| compound | space group | functional | remark | energy of mixing from TiSn3S4Te4 and TiSn3S4Se4 in the C2/m structure [meV/atom] |
|---|---|---|---|---|
| S4 Se2 Sn3 Te2 Ti1 | C2/m | DFT-LDA | doubtful: it includes the strain energy of another functional's geometry | -2.617 |